Calculated properties

1. 3C-SiC, Zn_Si, neutral defect with 2 unpaired electrons: DFT-PBEsol (remark: rough, as its spin state depends on the k-points) smallest eigenvalue of the on-site force-constant matrix of Zn 7.3 eV/Å², intermediate principal value of the onsite force-constant tensor Φii of the zinc atom 7.3 eV/Å², on-site force constant of Zn along the stiffest direction 14.5 eV/Å²
2. zinc-blende AlAs in F-43m, Zn on Al's site, charge -1: DFT-r2SCAN Zn self-force constant (same in all directions) 6.6 eV/Å²
3. hexagonal GaN, Zn_i, in the q = +2 charge state: DFT-PBEsol smallest eigenvalue of the on-site force-constant matrix of Zn 9.7 eV/Å², intermediate principal value of the onsite force-constant tensor Φii of the zinc atom 15.4 eV/Å², on-site force constant of Zn along the stiffest direction 15.4 eV/Å²
4. alpha-Al2O3 in R-3c, Zn on Al's site, charge -1: DFT-r2SCAN smallest eigenvalue of the on-site force-constant matrix of Zn 9.6 eV/Å², intermediate principal value of the onsite force-constant tensor Φii of the zinc atom 17.5 eV/Å², on-site force constant of Zn along the stiffest direction 17.5 eV/Å²
5. B1 MgO, Zn_Mg, uncharged: DFT-r2SCAN Zn self-force constant (same in all directions) 10.1 eV/Å²
6. zinc-blende Ge0.5Si0.5 in F-43m, #216, Zn_Si, ordered model, q = -2: DFT-r2SCAN Zn self-force constant (same in all directions) 9.0 eV/Å²
7. diamond cubic Si in Fd-3m, Zn on Si's site, charge -2: DFT-PBEsol Zn self-force constant (same in all directions) 9.3 eV/Å²
8. β-Ga2O3 in C2/m, #12, Zn_Ga, tetrahedral gallium position, defect charge -1: DFT-r2SCAN smallest eigenvalue of the on-site force-constant matrix of Zn 10.9 eV/Å², intermediate principal value of the onsite force-constant tensor Φii of the zinc atom 14.5 eV/Å², on-site force constant of Zn along the stiffest direction 15.8 eV/Å²
9. diamond (C), Zn_i, uncharged: DFT-HSE06 (remark: from a small supercell, whose images affect the defect strongly) smallest eigenvalue of the on-site force-constant matrix of Zn 32.8 eV/Å², intermediate principal value of the onsite force-constant tensor Φii of the zinc atom 34.7 eV/Å², on-site force constant of Zn along the stiffest direction 55.7 eV/Å²
10. 3C-GaP, Zn_Ga, in the q = -1 charge state: DFT-r2SCAN Zn self-force constant (same in all directions) 7.8 eV/Å²